Calculated properties

At the r2SCAN with HSE06 band edges level, a native germanium interstitial in MgGe2O5 (P-1, No. 2) shows a unpaired electrons (charge +4) of 0.00, a unpaired electrons (charge +3) of 1, a unpaired electrons (charge +2) of 0.00 and a unpaired electrons (charge 0) of 0.00.
According to r2SCAN with HSE06 band edges, a strontium vacancy in Sr3ZnPdO6 (R-3c, No. 167) has a unpaired electrons (charge 0) of 0.00, a unpaired electrons (charge -1) of 1 and a unpaired electrons (charge -2) of 0.00.
At the r2SCAN with HSE06 band edges level, molybdenum-site antimony in molybdenum trioxide (P6_3/m, No. 176) shows a unpaired electrons (charge +2) of 1, a unpaired electrons (charge +1) of 0.00, a unpaired electrons (charge 0) of 1 and a unpaired electrons (charge -1) of 0.00.
At the r2SCAN+rVV10 with HSE06 band edges level, Pt on Mo's site in 2H-MoS2 (P63/mmc) shows a unpaired electrons (charge +1) of 1, a unpaired electrons (charge -1) of 1 and a unpaired electrons (charge -2) of 0.00.